First-principles data

Y2AuZn (P4/mmm)
functional: PBEsol
elastic Debye temperature: 250.8 K

Li2BiSbSe4 (P2/m)
functional: HSE06
remark: without LO-TO splitting
top optical phonon: 235 cm-1